Calculated properties

According to LDA (VWN), Sn (Fm-3m) has a mean density of states in a window of roughly ±0.2 eV centred on EF of 0.530 states/eV per atom and an average Fermi velocity of 14.92 10⁵ m/s.
At the DFT-r2SCAN level, Fe₂BaPAs (I4mm) (uniaxially strained by +3.6% along [110], zero transverse strain) shows a mean density of states in a window of roughly ±0.2 eV centred on EF of 0.561 states/eV per atom, a strain energy of 13.75 meV/atom and a uniaxial stress (tension positive) of 6.456 GPa.
At the DFT-PBE level, Ta₄NBr (P4mm) (remark: doubtful: the k-mesh, or the interpolation on it, may be too coarse) shows a mean density of states in a window of roughly ±0.2 eV centred on EF of 0.581 states/eV per atom.
At the LDA (VWN) level, Ru₂SrBaO₆ (Fm3̄m) shows a mean density of states in a window of roughly ±0.2 eV centred on EF of 0.784 states/eV per atom, a spin polarisation of the electronic states near the Fermi level of 7.21 % and a highest spin moment of any atom of 0.594 Bohr magnetons.